Ba2LuO5 (P1) was studied in r2SCAN meta-GGA (remark: the magnetic order is undecided), where its largest local moment equals 0.24 μ_B, its Js equals 0.04 T, its absolute spin polarisation at the Fermi level equals 68 % and its min(E_non-FM) − EFM equals 0.0 meV per magnetic atom.
Within r2SCAN+rVV10, hexagonal K2Pt intermetallic (P63/mmc, #194) is found to have a V/N of 28.7 A^3/atom.
rhombohedral Sc2CHF (R-3m, #166) was studied in r2SCAN+rVV10, where its shear modulus G equals 47 GPa and its elastic modulus (E) equals 117 GPa.
Ni2Pd3Cu3 (P4mm) was studied in r2SCAN meta-GGA, where its ρ_calc equals 10.33 g/cc, its signed distance to the hull of all other phases (positive above) equals 49 meV atom⁻¹, its atomisation energy per atom equals 4.20 eV atom⁻¹ and its electronic density of states at the Fermi level N(EF) equals 0.54 per eV per atom.